| Compound | Space group | Method | Computed band gap [eV] |
|---|---|---|---|
| rhombohedral PbSb2(PO4)2(P2O7)2 | #148 | HSE06 | 2.1 |
| hexagonal MgZr3Al3 | #187 | r2SCAN | 0.0 |